the Σ5 (430)/(100)[001] asymmetric tilt grain boundary in diamond-cubic Si by r2SCAN → smallest Si-Si interatomic spacing 2.31 angstrom
the (104)[010] symmetric tilt grain boundary in C11b WSi2 by r2SCAN → smallest distance between two Si atoms 2.35 angstrom, nearest-neighbour Si–W spacing (minimum) 2.31 angstrom, smallest distance between two W atoms 3.01 angstrom